First-principles data

- Si, substitutional Cd, charge -1, spin 1/2, about Cs symmetry, nucleus: Si with 3 Si at 2.32 to 2.33 Å and 1 Cd at 2.61 Å, with the most spin: PBEsol on HSE06 geometries (remark: sensitive to the k-mesh; the isotropic part lacks core polarization) ²⁹Si Fermi contact term -83.0 MHz, anisotropic ²⁹Si hyperfine constant b (A∥ = a + 2b) -31.0 MHz